PET-MAD-S 1.6 (machine-learned potential) gives trigonal Al2CuPd (#164) a mean atomic volume of 16 Å³/atom. PBEsol predicts that α-NiS (P63/mmc) has a density of states within about 0.2 eV of the Fermi energy of 0.612 states/eV per atom and an average Fermi velocity of 3.641 10⁵ m/s. PBE gives SnGeS2 (Cm) an average S-site bond length (6 nearest neighbors) of 2.873 Å. r2SCAN gives Au2In3 (C2/m) (at 0.5 GPa) a mean atomic volume of 24 Å³/atom.